Ga4Al2BP7 (space group R3m), neutral B-on-P antisite (site 1 of 7), 56-atom cell by SOGGA → calculated maximum bandgap in the neighbourhood of the Fermi energy 0.409 eV, calculated occupied-unoccupied gap 0.000 eV
AgNb3O8 (space group Cm, #8), sulfur dopant on an oxygen site (S(O)) (site 7 of 8), with 6.25% sulfur by r²SCAN+rVV10 → calculated maximum bandgap in the neighbourhood of the Fermi energy 2.124 eV, calculated occupied-unoccupied gap 2.124 eV
MgAl4O7 (space group C2/c, #15) by revPBE0 → calculated maximum bandgap in the neighbourhood of the Fermi energy 7.042 eV, calculated occupied-unoccupied gap 7.042 eV
Mg2C3 (space group Pnnm, #58), tantalum dopant on a magnesium site (Ta(Mg)), substituted fraction x = 1/16 by DFT-HSE06 (remark: doubtful: a hybrid seldom loses a moment, so this one has probably kept a false state from its start) → calculated maximum bandgap in the neighbourhood of the Fermi energy 0.549 eV, calculated occupied-unoccupied gap 0.000 eV, net magnetic moment of the simulation cell (spin only) 0.000 Bohr magnetons, largest atomic spin magnetic moment 0.000 Bohr magnetons
Ca2TiO4 (space group Fddd, #70), neutral antisite titanium on the calcium sublattice (Ti(Ca)), periodic cell with 28 atoms by DD-RSH-CAM → calculated maximum bandgap in the neighbourhood of the Fermi energy 3.525 eV, calculated occupied-unoccupied gap 3.371 eV, net magnetic moment of the simulation cell (spin only) 2 Bohr magnetons, largest atomic spin magnetic moment 1.522 Bohr magnetons
Ge3Si (space group P21/m, #11), aluminum dopant on a germanium site (Al(Ge)) (site 1 of 3), substituted fraction x = 1/48 by DFT-HSE06 → calculated maximum bandgap in the neighbourhood of the Fermi energy 0.553 eV, calculated occupied-unoccupied gap 0.000 eV
Ga5PSb4 (space group I-4), neutral Sb-on-P antisite, 40-atom cell by DFT-HSE06 → calculated maximum bandgap in the neighbourhood of the Fermi energy 1.169 eV, calculated occupied-unoccupied gap 1.169 eV
CaScCuS2Te (space group Cmcm, #63) by DFT-HSE06 → calculated maximum bandgap in the neighbourhood of the Fermi energy 0.838 eV, calculated occupied-unoccupied gap 0.838 eV